Cu2SnS3 (Cc), -1% uniaxial strain along [001]
functional: r2SCAN
lowest optical phonon at the zone centre (negative if imaginary): 55.82 cm⁻¹

Sn₃Se₄Te₂ (P-3m1)
functional: LDA
lowest optical phonon at the zone centre (negative if imaginary): 20.66 cm⁻¹

MgK₂ZnF₆ (Fm-3m)
functional: PBEsol
lowest optical phonon at the zone centre (negative if imaginary): 63.69 cm⁻¹
mean electronic relative permittivity: 2.240
long-wavelength refractive index (mean over directions): 1.497
birefringence (extraordinary less ordinary index): 0.000

BaAgCuSi (R3m)
functional: PBEsol
lowest optical phonon at the zone centre (negative if imaginary): 68.87 cm⁻¹
resistivity from phonons at 300 K (in the basal plane): 19.42 μΩ cm
resistivity from phonons at 300 K (along c): 61.95 μΩ cm
electron-phonon coupling constant λ: 0.463
electrons' mean free path at 300 K: 7.025 nm

Hf3TaBi2P2 (P3m1)
functional: PBEsol
lowest optical phonon at the zone centre (negative if imaginary): 68.02 cm⁻¹

V2W (I4/mmm)
functional: PBEsol
lowest optical phonon at the zone centre (negative if imaginary): 210.3 cm⁻¹

BeZnTe2 (Pmn21), -2.4% uniaxial strain along [001]
functional: PBEsol
lowest optical phonon at the zone centre (negative if imaginary): 52.32 cm⁻¹
mean electronic relative permittivity: 8.274
long-wavelength refractive index (mean over directions): 2.876

BaLa₂O₄ (Cmcm)
functional: MACE-MPA-0 (machine-learned potential)
lowest optical phonon at the zone centre (negative if imaginary): 24.78 cm⁻¹

TaRuRhGa (F-43m), on the lattice of ZrRuRhGa
functional: r2SCAN
lowest optical phonon at the zone centre (negative if imaginary): 131.7 cm⁻¹

selenious anhydride (Pmc2₁), +2% uniaxial strain along [010]
functional: rVV10
remark: doubtful: it relaxed to a cell whose proportions differ from the given one's by over 8%
lowest optical phonon at the zone centre (negative if imaginary): 28.93 cm⁻¹

wurtzite-derived Mg₂PN₃, +1% uniaxial strain along [001]
functional: r2SCAN+D3(BJ)
lowest optical phonon at the zone centre (negative if imaginary): 239.4 cm⁻¹
mean electronic relative permittivity: 3.959
long-wavelength refractive index (mean over directions): 1.990

NaAlH4 (Cmcm), on the lattice of NaGaH4
functional: r2SCAN+D3(BJ)
lowest optical phonon at the zone centre (negative if imaginary): 44.50 cm⁻¹
mean electronic relative permittivity: 2.747
long-wavelength refractive index (mean over directions): 1.657

MgCd₂BeSSe₃ (Pm)
functional: PET-OMAD-S (machine-learned potential)
lowest optical phonon at the zone centre (negative if imaginary): 25.30 cm⁻¹

CsAgAsCl₆ (C2), -0.5% uniaxial strain along [001]
functional: PBEsol
lowest optical phonon at the zone centre (negative if imaginary): 24.97 cm⁻¹

CsCuI₂ (P4/nmm)
functional: PBEsol
lowest optical phonon at the zone centre (negative if imaginary): -27.59 cm⁻¹

HfPt2Ga (P63/mmc), -0.75% biaxial strain in the (11-20) plane
functional: PBEsol
lowest optical phonon at the zone centre (negative if imaginary): 62.44 cm⁻¹